DFT results

formula, space group, case, functional, result
Cu3Cr8SnS16, R3m, T = 300 K, r2SCAN, median phonon mean free path for heat conduction 130 nm; median speed of heat-carrying phonons 3.0 km/s; median relaxation time τ of the heat carriers 38 ps
Cu2SiTe3, Cc, -, r2SCAN+rVV10 and r2SCAN, C46 -8.9 GPa